We ran HISS on V_O near the interface of m-HfO2 (001) over amorphous SiO2 (0.5 Å into the monoclinic HfO2 from interface 2, at a site bonded to 2 Hf + 1 Si) (remark: one site in one model; shallow levels aren't counted; includes a wider rearrangement of the stack) and found that its stable charge with the Fermi level at the VBM of monoclinic HfO2 is 2 e and its stable charge with the Fermi level at the CBM of monoclinic HfO2 is -2 e.